Computed values

crystal & space group & system & method & remark & result \\
\hline
Ni3Al & Pm-3m & N trapped at a vacancy of Ni, N next to 5 Ni, including the vacancy's formation, N taken from NH3 with release of H2, removed Ni referred to the pure element & RPBE on rescaled r2SCAN geometries & not checked against measurements; run without spin, though r2SCAN would give the crystal moments & dissolution energy neglecting zero-point vibrations 2.13 eV; solution energy including r2SCAN zero-point energy 1.74 eV \\
the gas-phase abstraction Al(CH3)3 + CF3 → Al(CH2)(CH3)2 + CHF3 & - & - & transition-state theory with Eckart tunneling on PBE0-D3(BJ)//ωB97X-D3(BJ) & - & log₁₀ of the second-order rate constant (cm³ molecule⁻¹ s⁻¹) in the infinite-pressure limit at 100 °C -17.0; log₁₀ of the second-order rate constant (cm³ molecule⁻¹ s⁻¹) in the infinite-pressure limit at 200 °C -16.5; log₁₀ of the second-order rate constant (cm³ molecule⁻¹ s⁻¹) in the infinite-pressure limit at 300 °C -16.1; log₁₀ of the second-order rate constant (cm³ molecule⁻¹ s⁻¹) in the infinite-pressure limit at 400 °C -15.8 \\
product adduct in the gas-phase ligand-exchange reaction of InCl$_3$ with Ga(CH$_3$)$_3$ to give In(CH$_3$)Cl$_2$ and Ga(CH$_3$)$_2$Cl & - & singlet & PW6B95-D3(BJ)//ωB97X-D3(BJ) & not checked against measurements & 298 K enthalpy referenced to the isolated reactants -163.8 kJ/mol \\
zinc-blende ZnSe & F$\bar{4}$3m & hydrogen in an interstitial position, net spin 0 μB at charge +1 and 1 μB at charge 0 & DFT (r2SCAN) & a lower electronic state was found; one charge is never the lowest (negative U); one vibration describes it poorly; such values missed their lab check & Huang–Rhys factor in charge state +1, starting from the geometry of charge state 0 110; effective phonon energy at charge +1, +1/0 configuration coordinate 23 meV; effective phonon energy at charge 0, +1/0 configuration coordinate 23 meV \\
alpha-Al$_2$O$_3$ & - & silicon substituting for aluminum neighboring a missing aluminum atom, charge 0, C3 symmetry, atom: the defect's Si, with 6 O as neighbours & DFT (r2SCAN) & - & highest local vibrational mode (LVM) frequency with only this atom allowed to move 530 1/cm; Einstein wavenumber along the intermediate principal axis (all other atoms fixed) 523 1/cm; lowest principal Einstein frequency of the atom with the rest of the lattice held fixed 467 1/cm \\
gas-phase conversion of TaCl$_5$ to Ta(CH$_3$S)Cl$_4$ via protonolysis by CH$_3$SH with release of HCl & - & - & CCSD(T)//ωB97X-D3(BJ) & the same calculation in ωB97M-V missed its lab check on transition metals' reaction enthalpies & Δ$_r$H(298 K) 13.6 kJ/mol \\
bond cleavage in CH$_3$OH* to yield CH$_3$O* and H* on Rh(111) with an acetylacetonate adlayer of 1.9 ligands nm⁻² & - & 1.57 nm² cell, acac: acetylacetonate & harmonic transition-state theory on RPBE//rev-vdW-DF2 & the barrier may be too high, as the path starts above the reactants' lowest state; any barrier to entering the layer is left out & log10 of the reactive sticking coefficient at 300 °C, neglecting site blocking by the layer -12.8 \\
a-InGaO (In:Ga = 2:1) & - & O atom (bonded to 1 In and 2 Ga at 1.84 to 2.26 Å), defect-free, quenched sample 5 & HSE06 on r2SCAN geometries & such values missed their lab check; a learned potential made the glass & C_Q(¹⁷O) 4.38 MHz \\
beta-Ga2O3 & C2/m & Ca on Ga's site next to F on O's site, charge +1, spin 1/2, on the O site with 3 Ga at a mean 1.91 Å and the Ga site with 6 O at a mean 2.00 Å, about C1 symmetry, nucleus: Ga with 6 O at 1.94 to 2.08 Å, 4.4 Å from the atom with the most spin & hybrid DFT (HSE06) & the isotropic part lacks core polarization & ⁶⁹Ga isotropic hyperfine coupling -9.77 MHz; ⁶⁹Ga anisotropic hyperfine parameter b (A∥ = a + 2b) 0.79 MHz \\
hexagonal Re & P6$_3$/mmc & O trapped at a vacancy, vacancies in equilibrium, under 1 bar of O2, if no compound forms & RPBE on rescaled r2SCAN geometries & not checked against measurements & log₁₀ solubility of O (O/host atomic ratio) at 100 °C -25.1; log₁₀ solubility of O (O/host atomic ratio) at 400 °C -15.9; log₁₀ solubility of O (O/host atomic ratio) at 800 °C -11.6 \\
GaAlAs2 (P-4m2) with C on 6.25% of the As sites (1.4×10²¹ cm⁻³) & - & ordered alloy, periodic array of neutral dopants, at the undoped r2SCAN lattice, no spin-orbit coupling & HSE06 on r2SCAN geometries & not checked against measurements & hole–dopant scattering potential (rms matrix element × cell volume) for states 0.78 Å⁻¹ apart and 0.23 eV from the band edge 63 eV Å³ \\
bare Mo(110) & - & band of the bend of CH bonded to two C and two Mo (the 3rd highest in wavenumber of 3 such; one mode per cell) at the reacting site after the step aniline → NHPh* + H* (aniline dissociates at a bond to H), 1.1 nm² cell & DFT-PBEsol & not checked against measurements; the product may have lower forms & I$_{IR}$ per cell (E ⊥ surface) 5.6 km/mol \\
(101)-oriented alpha-cristobalite SiO$_2$ with 4.9 Q3 Si-OH surface sites per nm² & - & band of the O-H stretch of hydrogen-bonded OH bonded to Si (mixed with the O-H stretch of hydrogen-bonded OH bonded to Hf and Si; one mode per cell) at the reacting site after the step O-HfI3* + H2O → O-HfI2(OH)* + HI (earlier: HfI4 binds at O-H and loses I as HI), 1.6 nm² cell & r2SCAN+rVV10 & such values missed their lab check in r2SCAN+rVV10; the product may have lower forms & ν̃_harm 3477 1/cm; harmonic wavenumber with deuterium substituted for hydrogen 2538 1/cm \\
a-InZnO (In:Zn = 1:2) & - & In atom (bonded to 6 O; 3.79 Å from the defect) at interstitial H (charge +1; as a hydroxyl; nearest metals Zn at 2.4 Å, Zn at 2.5 Å, Zn at 2.5 Å, In at 2.6 Å and Zn at 2.6 Å) & HSE06 on r2SCAN geometries & such values missed their lab check, which had only other elements; a learned potential made the glass; the sign means little, as η is near 1 & ¹¹⁵In NQCC (C_Q) 106 MHz \\
wurtzite AlN & P63mc & Li on Al's site next to Mg on Al's site, charge -1, spin 1, about Cs symmetry, nucleus: Al with 4 N at 1.87 to 1.91 Å, 5.0 Å from the atom with the most spin & r2SCAN on HSE06 geometries & - & ²⁷Al nuclear quadrupole coupling constant (NQCC) 5.07 MHz; net spin within the atom's Voronoi cell -0.001 electrons \\
ferroelectric orthorhombic HfO$_2$ & - & magnesium substituting for hafnium neighboring a missing oxygen atom, charge -1, spin 1/2, on the O site with 3 Hf at a mean 2.10 Å, about C1 symmetry, nucleus: Mg with 6 O at 2.10 to 2.47 Å, part of the defect, 3.95 Å from the atom with the most spin & DD-PBE0 on HSE06 geometries & the electron may be partly the host's own & ²⁵Mg nuclear quadrupole coupling constant -7.48 MHz; net spin within the atom's Voronoi cell 0.128 electrons \\